HSE06@PBE predicts that an isolated sheet of Hf$_3$Se$_8$Zr [P$\bar{3}$m1] (1-layer-thick film) has a valence band maximum below the vacuum level of 5.92 eV.
PBEsol gives the (11$\bar{2}$0) face of AgAl$_6$ [R$\bar{3}$] (11.3 Å thick film) a specific surface energy of 1.07 J/m².
PBEsol predicts that the (11-20) surface of AlYO3 [P3m1] (8.3 Å film) has a valence band maximum below the vacuum level of 4.73 eV.
RPBE+D3 predicts that the (100) surface of PbCaO2 [Pmma] (9.8 Å film) has a CBM depth below vacuum of 1.89 eV.
PBEsol predicts that a (110) surface slab of indium mononitride (roughly 8 Å in thickness, outermost In sites occupied by Sc) (remark: doubtful) has a work function φ of 3.32 eV.
PBE predicts that the (100) face of Ba$_4$Sr [I4/m] (16.2 Å thick film) (remark: doubtful: it includes the strain energy of another functional's geometry) has a specific surface energy of 0.34 J/m².
PBEsol gives the (110) face of hafnium(IV) silicate [I4$_1$/amd] (7.0 Å thick film) a specific surface energy of 1.39 J/m².
PBEsol predicts that neutral v$_{\mathrm{Na}}$ in InLi$_4$Na$_2$Sb [R$\bar{3}$m] (calculated in a cell of 32 atoms) has a DOS within ~0.4 eV of E$_F$ of 0.339 states/eV per atom.
r2SCAN predicts that a neutral In vacancy (site 1 of 4) in In4Ga3AlN8 [Cm] (32-atom cell, from the pure elements) (remark: doubtful: it includes the strain energy of another functional's geometry) has an energy of formation of 6.28 eV.
PBEsol gives CPV$_2$ MAX phase [P6$_3$/mmc] an enthalpy of formation of -0.81 eV per atom.
PBEsol gives Hg3Zn3TeSe5 [P31m] an enthalpy of formation of -0.37 eV per atom.
HSE06 gives the (100) face of Al$_3$As$_2$Sb [Imm2] (8.3 Å thick film) a computed bandgap of 1.69 eV.